DFT results

PBEsol predicts that the (0001) surface of Hg2Ta3Se6 (P3m1) has a surface energy of 0.06 J m-2.